| compound | space group | method | remark | ωTO(Γ) [1/cm] | experiment |
|---|---|---|---|---|---|
| orthorhombic FeGdO3 | - | DFT-r2SCAN | the highest polar mode's | 534 | - |
| cubic SrTiO3 | Pm-3m | vdW-DF2 | the highest polar mode's | 502 | - |
| α-Na3PS4 | - | DFT (LDA) | the highest polar mode's | 556 | - |
| wolframite WNiO4 | - | DFT (LDA) | the highest polar mode's | 812 | - |
| cubic InP | F-43m | BEEF-vdW | - | 283 | zone-centre TO phonon 37.6 meV, or 303 cm⁻¹ (zincblende, Raman spectroscopy) |